First-principles data

CuGaP (space group Imm2, orthorhombic) by r2SCAN+rVV10 → formation energy -0.27 eV per atom
HfSnGeO6 (space group P321), no spin by r2SCAN+U+rVV10 → formation energy -2.60 eV per atom
SrRu2O4 (space group I4/mmm, tetragonal) by r2SCAN → formation energy -1.59 eV per atom
CuAu5Se3 (space group P-1, triclinic) by r2SCAN+rVV10 → formation energy -0.04 eV per atom
Cr5C2Se (space group R-3m) by r2SCAN → formation energy 0.04 eV per atom
Ba2Al2Se5 (space group I-42m, tetragonal) by r2SCAN → formation energy -1.51 eV per atom
BeThN2 (space group I-42d, tetragonal) by r2SCAN → formation energy -1.13 eV per atom
Hf4CrNi3As4 (space group Pm) by r2SCAN → formation energy -0.78 eV per atom
copper(I) ferrite (CuFeO2) (space group Pmc21, orthorhombic) by HSE06 → formation energy -1.18 eV per atom; vs lab value: CuFeO2 (R-3m): formation enthalpy -127.3 kcal/mol (single crystal, 298 K)
Cu7Ga4 (space group Pmm2), no spin by r2SCAN → formation energy -0.09 eV per atom
SrLaMo (space group P4/nmm, tetragonal) by r2SCAN → formation energy 0.14 eV per atom
GdBiO3 (space group P21/m, monoclinic) by r2SCAN → formation energy -2.49 eV per atom
Ti2SiO6 (space group I-4, tetragonal) by r2SCAN → formation energy -3.19 eV per atom
tungsten monoboride (WB) (space group I41/amd, tetragonal) by r2SCAN → formation energy 0.83 eV per atom; vs lab value: WB (α, tetragonal Bg α-MoB-type, I41/amd): formation enthalpy -63 kJ/mol (298 K)
Cu2NiWS5 (space group C2, monoclinic) by r2SCAN+rVV10 → formation energy -0.40 eV per atom
SiONH (space group P-62c, hexagonal) by r2SCAN+rVV10 → formation energy -1.63 eV per atom
Fe3Ni2Cu3 (space group P4/mmm) by r2SCAN → formation energy -0.02 eV per atom
Ti2Mn3Ge (space group P63/mmc, hexagonal) by r2SCAN → formation energy -0.29 eV per atom
Cu2ZrO4 (space group R-3m, rhombohedral) by r2SCAN → formation energy -1.73 eV per atom
Ca2CuIn (space group P21/m, monoclinic) by r2SCAN → formation energy -0.31 eV per atom
MnFeSc2O6 (space group P31m) by r2SCAN → formation energy -2.87 eV per atom
Y4Co3MnO14 (space group R-3m, rhombohedral) by r2SCANh → formation energy -2.50 eV per atom
VMnAu (space group P4/nmm, tetragonal) by PBEsol → formation energy -0.01 eV per atom
TiMn3Si8B48 (space group P1) by r2SCAN → formation energy -0.09 eV per atom